Calculated properties

According to r²SCAN+rVV10, the reaction Si-O + H2O → Si-OH + H-O of one molecule with one Si-O bond in amorphous Si42C10O64 cell representing H-free SiOC with 9 at.% C (no molecule present yet, one scissile bond of 1.67 Å chosen for a low-energy TS, Si to be attacked linked to 4 O, leaving-group O linked to 2 Si at 133° to that bond) (remark: the glass is a bond-switching model) has a q_Bader(attacked Si) of 3.26 e and a partial charge (Bader) on the leaving O of -1.61 e.

At the r²SCAN+rVV10 level, the reaction Si-O + HCl → Si-Cl + H-O of one molecule with one Si-O bond in OSG (SiCOH) with one methyl group per Si atom (modeled as Si22C22O33H66) (at one 1.61 Å bond picked as typical, with the attacked Si bonded to 3 O and 1 C, and the leaving O to 2 Si at an angle of 149° to the bond, before the molecule comes) (remark: the glass is a bond-switching model) shows a q_Bader(attacked Si) of 3.15 e and a partial charge (Bader) on the leaving O of -1.65 e.

At the r²SCAN+rVV10 level, the reaction Si-O + H2O → Si-OH + H-O of one molecule with one Si-O bond in CaMgSi2O6 glass (at one 1.68 Å bond picked as typical, with the attacked Si bonded to 4 O, and the leaving O to 2 Si and 1 Ca at angles of 89° and 124° to the bond, before the molecule comes) (remark: a learned potential made the glass) shows a q_Bader(attacked Si) of 3.21 e and a partial charge (Bader) on the leaving O of -1.66 e.

According to r²SCAN+rVV10, the reaction Si-N + H2O → Si-OH + H-N of one molecule with one Si-N bond in amorphous SiOCN with 11% H (modelled as Si40O40N18C10H14) (at one 1.73 Å bond picked as typical, with the attacked Si bonded to 2 O, 1 N and 1 C, and the leaving N to 3 Si at angles of 116° and 118° to the bond, in the product) (remark: the glass is a bond-switching model; the attacked bond doesn't fully break) has a q_Bader(attacked Si) of 3.10 e, a partial charge (Bader) on the leaving N of -2.01 e, a QTAIM charge of the molecule's O atom of -1.41 e and a Bader charge of the transferred hydrogen of 0.44 e.

At the r²SCAN+rVV10 level, the reaction Si-C + H2 → Si-H + H-C of one molecule with one Si-C bond in amorphous SiBCN with 8 at.% H (Si28B24N54C8H10 model) (pre-reaction complex at one representative 1.9 Å Si–C bond, attacked Si coordinated by 2 N and 2 C, leaving C by 2 B and 2 Si at 95°, 115° and 130° to that bond) (remark: the glass is a bond-switching model) shows a q_Bader(attacked Si) of 2.90 e, a partial charge (Bader) on the leaving C of -2.60 e, a Bader charge on the attacking H atom of the molecule of 0.00 e and a Bader charge of the transferred hydrogen of -0.10 e.

According to r²SCAN+rVV10, the reaction Si-O + HF → Si-F + H-O of one molecule with one Si-O bond in amorphous SiO2 (OH/Si = 1/6, modeled as Si36O75H6) (no molecule present yet, one scissile bond of 1.64 Å chosen for a low-energy TS, Si to be attacked linked to 4 O, leaving-group O linked to 2 Si at 120° to that bond) (remark: the glass is a bond-switching model) has a q_Bader(attacked Si) of 3.26 e and a partial charge (Bader) on the leaving O of -1.63 e.

At the r²SCAN+rVV10 level, the reaction Si-O + H2 → Si-H + H-O of one molecule with one Si-O bond in phosphosilicate glass (PSG) with P:Si = 1:8 (Si32P4O74 model) (transition state of the reaction at one 1.63 Å bond chosen for a low-energy saddle point, where the Si under attack has 4 O neighbours and the leaving O has 2 Si, its other bond lying at 132° to this one) (remark: the glass is a bond-switching model) shows a q_Bader(attacked Si) of 3.21 e, a partial charge (Bader) on the leaving O of -1.52 e, a Bader charge on the attacking H atom of the molecule of -0.49 e and a Bader charge of the transferred hydrogen of 0.44 e.

According to r²SCAN+rVV10, the reaction Si-H + H2O → Si-OH + H2 of one molecule with one Si-H bond in hydrogenated amorphous silicon carbide (SiC:H) with 42% H (modelled as Si40C44H60) (at one 1.48 Å bond picked as typical, with the attacked Si bonded to H at 1.48, C at 1.85, C at 1.87 and C at 1.89 Å, and the leaving H to 1 Si, in the product) (remark: the glass is a bond-switching model) has a q_Bader(attacked Si) of 2.92 e and a QTAIM charge of the molecule's O atom of -1.46 e.